Simulation summary

hydroxylated rutile SnO2(110) carrying 4.7 terminal OH per nm² and 4.7 bridging OH per nm², reaction O-H* + RuO4 → O-RuO3(OH)*, 1.29 nm² supercell, gas pressure 10 Pa by transition-state theory on rev-vdW-DF2//r²SCAN+rVV10 (remark: this method missed its lab check on sticking probabilities; includes a surface proton's move; sensitive to the slab's thickness; the product is barely a minimum) => log10 of the reverse rate constant in s⁻¹ at 250 °C 12.6
clean c-TaN(100), distorted, pentakis(dimethylamido)tantalum adsorbed on a full inhibitor layer of bis(dimethylamino)dimethylsilane (bound by SiMe2(NMe2)2 → SiC4H12N* + C2H6N*; 1.3 per nm²), in-plane cell area 1.54 nm² by transition-state theory on r²SCAN+rVV10 (remark: not checked against measurements; its electronic state is in doubt; the ideal slab's distortion is peculiar to this cell; with estimated vibrations) => Arrhenius E_a for molecular desorption at 250 °C 0.78 eV, log10 of the desorption prefactor of the molecularly adsorbed species in s⁻¹ at 250 °C 19.6, 150 °C rate constant for desorption as the intact molecule, as log10(k/s⁻¹) 10.3, 250 °C rate constant for desorption as the intact molecule, as log10(k/s⁻¹) 12.1